Simulation summary

SnPbK₂P₂ (P3m1, #156)
functional: PBEsol
formation energy from the elements: -0.32 eV atom⁻¹

Cd2SnSe2S2 (Fmm2)
functional: r2SCAN
static ε_r: 9.2